## ScTaO4 (I-4m2)
DD-RSH-CAM results
computed energy band gap: 5.15 eV

## trigonal GaAlBAs3 (P3m1, no. 156)
WC results
θD from elastic constants: 396.6 K

## RbScTe2 (R-3m)
GGA-PBEsol results
remark: doubtful
mean high-frequency relative permittivity: 8.387
long-wavelength index of refraction (isotropic average): 2.896

## monoclinic GaBrI2 (Cm, no. 8)
r²SCAN+D3(BJ) results
lowest Γ-point phonon frequency excluding acoustic modes (imaginary reported as negative): 35.32 cm^-1

## orthorhombic RhNiAl2 (Cmmm, no. 65)
r²SCAN results
E_f: -0.88 eV per atom

## W2Ru2CN (Imm2)
HSE12s+SOC results
computed energy band gap: 0.00 eV

## CdIn2GeN4 (I-42m)
PBEsol+D3 results
lowest Γ-point phonon frequency excluding acoustic modes (imaginary reported as negative): 107.2 cm^-1

## orthorhombic MgPb2Sn2S5 (Imm2, no. 44)
r²SCAN results
density ρ: 5.738 g/cm³
mean nearest-neighbour (NN) spacing: 2.783 Å
lattice parameter a: 4.023 Å
lattice parameter b: 5.823 Å
cell length c: 20.66 Å
average S-site bond length (6 nearest neighbors): 2.898 Å